| crystal | space group | system | method | remark | γ_surf [J/m²] |
|---|---|---|---|---|---|
| Li2Hf2RhPtAlSn | R3m | (01-12) surface | DFT (r2SCAN) | may be polar | 1.72 |
| Mn2Sr2OSe2F2(105) slab | I4/mmm | - | DFT (r2SCAN) | may be polar | 0.81 |
| Re3HSe4(100) slab | C2/m | - | r2SCAN+rVV10 | - | 0.46 |
| cadmium(II) selenide (CdSe) | I432 | (510) surface | r2SCAN+rVV10 | perhaps lowered by a distortion | 0.19 |
| Re4Al6La6Sr6Ba3O35(20-1) slab | C2/m | - | DFT (r2SCAN) | - | 1.38 |
| Co3Mn(0001) slab | P63/mmc | - | DFT (r2SCAN) | - | 1.97 |
| CaMg4Zn4P6 | P-3m1 | (0001) surface | DFT (r2SCAN) | - | 0.57 |
| Th2Ag2N2TeSe(001) slab | P4mm | - | DFT (r2SCAN) | - | 0.66 |
| Zr3S(001) slab | Cm | - | DFT (r2SCAN) | - | 1.37 |
| CrV3Zr4As4(001) slab | P4/mmm | - | DFT (r2SCAN) | - | 1.69 |
| La2Fe3O7 | P21 | (010) surface | DFT (r2SCAN) | may be polar | 1.05 |
| AlCu4Te5(100) slab | I-4 | - | r2SCAN+rVV10 | - | 0.54 |